{"compound": "PdNiF6", "space_group": "#148", "system": "(10-10) face, 5.7 Å thick", "method": "r2SCAN+rVV10", "remark": "doubtful: it includes the strain energy of another functional's geometry", "surface energy γ [J m⁻²]": 1.30}